DFT results

monoclinic ZrO2 (P21/c), F on O's site next to Sc on Zr's site, charge +1, spin 1/2, on the O site with 3 Zr at a mean 2.09 Å, about C1 symmetry, nucleus: Zr with 7 O at 2.05 to 2.24 Å, 2.19 Å from the atom with the most spin by HSE06 (remark: the isotropic part lacks core polarization) → ⁹¹Zr anisotropic hyperfine coupling constant b (A∥ = a + 2b) 0.64 MHz